compound; system; theory; remark; m_spin(coated FM slab) − m_spin(uncoated FM slab) [μB per molecule]
bare Ni(111); ordered monolayer of the phosphonic acid C6H7O3P (R-PO(OH)2 → RPO3H* + ½ H2, R = phenyl), 3.21 molecules per nm², 1 per cell; rev-vdW-DF2; "not checked against measurements; uncertain by about 0.2 μB"; 0.3